When NH2O⁻ attack on a Si(OH)F2-OSiH3 cluster representing SiO2 with Si–O bond rupture in aqueous medium (3 further explicit waters, etchant at 1 mol/L, associative path) is calculated with ωB97M-V/C-PCM//B3LYP-D4 (remark: this method missed its lab check), the ΔG of the product complex vs. separated reactants (25 °C) is -43.2 kJ/mol. When the aqueous cleavage of the Sn-O bond of Sn(CH3)(OH)2-OSn(OH)2CH3 (a cluster model of a tin-oxo resist) by H2O2 (keeping its O-O bond) (3 further explicit waters, etchant at 1 mol/L, a path on which the metal first binds the new group) is calculated with r2SCAN-D4/SMD//B3LYP-D4 (remark: this method missed its lab check; includes the metal's uptake of water; the metal may hold too few waters; forms with a further bridge, which can be much lower, were left out), the ΔG of the product complex vs. separated reactants (25 °C) is -7.1 kJ/mol. We ran PBE0-D3(BJ)/SMD//B3LYP-D4 on Si–N bond cleavage in the silicon nitride cluster model Si(NH2)2(OH)-NHSiH3 by HF with H3PO4 in aqueous solution (3 further explicit waters, etchant at 1 mol/L, its parts already together, associative path) (remark: this method missed its lab check) and found that its ΔG of the product complex vs. separated reactants (25 °C) is -121.4 kJ/mol. When the wet-etch step in which H3PO4 in water breaks the Ge-O bond of the GeO2 cluster model Ge(OH)3-OGeH3 (3 further explicit waters, etchant at 1 mol/L, associative path) is calculated with ωB97M-V/C-PCM//B3LYP-D4 (remark: this method missed its lab check), the ΔG of the product complex vs. separated reactants (25 °C) is 18.4 kJ/mol.